Simulation summary

According to r2SCAN+rVV10, KBr (Pm-3m) has a ΔHf of -1.95 eV/atom. Experimentally, KBr (NaCl type, Fm-3m) has a formation enthalpy of -94.12 kcal/mol (298 K). At the r2SCAN+U level, FeMgF6 (P42nm, no. 102) shows a ΔHf of -2.72 eV/atom. According to r2SCAN+rVV10, WCS (Pmmn, no. 59) has a ΔHf of 0.19 eV/atom. At the r2SCAN meta-GGA level, Ir2CdO6 (P-31m, no. 162) shows a ΔHf of -0.89 eV/atom.